At the r2SCAN level, CuZn2(AsO4)2 [P-1] shows an average Bader volume of Cu of 11.7 Å3, an average Bader volume of Zn of 9.7 Å3, an average Bader volume of As of 7.4 Å3 and an average Bader volume of O of 13.7 Å3.
At the r2SCAN level, Cu15Al4Sn [P4/mmm] shows an average Bader volume of Cu of 13.5 Å3, an average Bader volume of Al of 7.4 Å3 and an average Bader volume of Sn of 17.1 Å3.
At the r2SCAN level, Ba2TaMoO6 [Fm-3m] shows a mean Mo spin moment together with the spin it induces in its surroundings of 2.83 μB.
At the r2SCAN+rVV10 level, Rb2Mg3GeP4 [C222] shows an energy separation between the two highest valence bands of 0.14 eV.
At the r2SCAN level, Zr5Cu4Zn [P4/mmm] shows a principal component of the electric field gradient at the zinc site of -0.11 ×10²¹ V/m², a zinc electric field gradient (EFG) asymmetry parameter of 0.00, a modulus of the zinc nuclear quadrupole coupling e²Qq/h of 0.311 MHz and a highest NQR transition frequency for Zn of 0.093 MHz.
At the r2SCAN level, AuRhS2 [P2/c] shows an electron effective mass m_n* (density of states) of 0.74 m0, a 300 K effective density of conduction-band states N_C of 1.6e+19 per cm³, an energy separation to the next conduction band of 0.26 eV, an effective mass of a hole (m*_h) of 0.29 m0, a m_dh* of 0.59 m0 and a N_v at 300 K of 1.2e+19 per cm³.
At the r2SCAN+rVV10 level, Bi2Ge3S6 [R3m] shows a real dielectric function ε_1(633 nm) of 16 and an imaginary part of the dielectric function at 633 nm of 15.
According to r2SCAN, Y2C2Se [C2/c] has a 4d-projected electron count per Y site in the occupied bands of 1.9, a 2p-projected electron count per C site in the occupied bands of 3.1, a 4p-projected electron count per Se site in the occupied bands of 4.7 and an occupied Se 4p band center relative to the Fermi level of -3.82 eV.
At the r2SCAN level, LaPtAlGe2 [I4mm] shows an unscreened plasma energy of the conduction electrons of 5.01 eV, a minimum unscreened ħω_p over polarizations of 4.09 eV, a lowest plasmon energy of 15.07 eV, a −Re(ε)/Im(ε) at a wavelength of 633 nm of 0.13, a solar absorptance at zero transmittance of 42 % and a daylight transmittance of a 10 nm film of 23 %.
According to HSE06, Sr6TeSe5 [C2/m] has a calculated E_g (direct) of 3.36 eV, a calculated energy gap including spin-orbit interaction of 2.70 eV and a calculated minimum direct band gap with spin-orbit coupling of 3.21 eV.
At the r2SCAN level, La5Pb3I [P6_3/mcm] shows a (ρλ)_max (worst transport axis) of 91.2 ×10⁻¹⁶ Ω m² and a transport spin polarisation of 89 %.
At the r2SCAN level, Pu2MnSi2 [C2/m] shows an average partial charge on plutonium by Bader partitioning of 1.05 e, an average partial charge on manganese by Bader partitioning of 0.26 e and an average partial charge on silicon by Bader partitioning of -1.18 e.
At the r2SCAN level, BaZnOS [Pca21] shows a dE_g/dP of 32.3 meV/GPa, a calculated band-gap deformation potential dE_g/d ln V of -1.35 eV, a calculated direct-gap volume deformation potential a_V of -1.35 eV and a bulk modulus of 41.8 GPa.
According to r2SCAN, YCu2In5 [Immm] has a D(E_F) of 0.30 per eV per atom.
According to r2SCAN, Y5Co5In [Cmcm] has a formation energy from the elements of -0.16 eV/atom.
At the r2SCAN level, LaCu2In2 [I4/mmm] shows a 5s-projected electron count per In site in the occupied bands of 1.1, an occupied In 5s band center relative to the Fermi level of -5.63 eV, a 5p-projected electron count per In site in the occupied bands of 2.3 and an occupied In 5p band center relative to the Fermi level of -2.73 eV.